Simulation summary

acetylacetone (enol) adsorbed on Si(111), with one H on each top Si atom, coverage 0.87 per nm², reacted: C5H9O2 (with H from the surface, on Si) by HSE06-D3//r2SCAN+rVV10 (remark: not checked against measurements; other products may be lower) → reactive adsorption energy relative to the gas-phase molecule (negative = exothermic) -1.23 eV
HCHO adsorbed on α-cristobalite SiO2(101) with 2.4 OSiMe3 and 2.4 OH per nm², coverage 0.61 per nm², reacted: C2H5O (with CH3 from the surface, on Si) by HSE06-D3//r2SCAN+rVV10 (remark: not checked against measurements; one of several forms of this termination; other products may be lower) → reactive adsorption energy relative to the gas-phase molecule (negative = exothermic) -2.37 eV